Simulation summary

baddeleyite (zirconium dioxide), Ta–Ga defect pair (Ta_Zr–Ga_Zr), charge +1, spin 1/2, about C1 symmetry, nucleus: Zr with 7 O at 2.04 to 2.27 Å, 2.27 Å from the atom with the most spin; DD-PBE0 on HSE06 geometries (remark: a lower, rearranged state exists; the isotropic part lacks core polarization); b(⁹¹Zr) (axial hf coupling, A∥ = a + 2b) 0.59 MHz
zircon (ZrSiO₄), Zr monovacancy (V_Zr), charge -1, spin 1/2, about C1 symmetry, nucleus: Zr with 8 O at 1.98 to 2.38 Å, 2.38 Å from the atom with the most spin; hybrid DFT (HSE06) (remark: this charge is never the stable one; the state is in doubt; the isotropic part lacks core polarization); b(⁹¹Zr) (axial hf coupling, A∥ = a + 2b) 0.31 MHz
ordered Hf₀.₅Zr₀.₅O₂ in Pc, #7, Ti–Al defect pair (Ti_Hf–Al_Zr), polar orthorhombic phase, Hf and Zr in alternate (001) planes, charge 0, spin 1/2, about C1 symmetry, nucleus: Zr with 7 O at 2.03 to 2.30 Å, 3.69 Å from the atom with the most spin; PBEsol on HSE06 geometries (remark: a lower, rearranged state exists; the isotropic part lacks core polarization); b(⁹¹Zr) (axial hf coupling, A∥ = a + 2b) 0.15 MHz
wurtzite aluminum nitride in P6₃mc, #186, Zr–O defect pair (Zr_Al–O_N), charge -1, spin 1/2, about Cs symmetry, nucleus: Zr with 1 O at 2.11 Å and 4 N at 2.11 to 2.80 Å, part of the defect and with the most spin; hybrid DFT (HSE06) (remark: hardly checked against measurements for such a metal; the orbital term is left out, and may be large; the isotropic part lacks core polarization); b(⁹¹Zr) (axial hf coupling, A∥ = a + 2b) 15.4 MHz
monoclinic HfO2 in P21/c, Nb on Hf's site next to Zr on Hf's site, charge -1, spin 1, about C1 symmetry, nucleus: Zr with 7 O at 1.99 to 2.28 Å, part of the defect, 3.92 Å from the atom with the most spin; DD-PBE0 on HSE06 geometries (remark: hardly checked against measurements for such a metal; the isotropic part lacks core polarization); b(⁹¹Zr) (axial hf coupling, A∥ = a + 2b) 0.41 MHz
periclase (magnesium oxide), Mg-site Zr (Zr_Mg), charge +1, spin 1/2, about D4h symmetry, nucleus: Zr with 6 O at 2.10 to 2.18 Å, part of the defect and with the most spin; DD-PBE0 on HSE06 geometries (remark: hardly checked against measurements for such a metal; the orbital term is left out, and may be large; the isotropic part lacks core polarization); b(⁹¹Zr) (axial hf coupling, A∥ = a + 2b) 25.1 MHz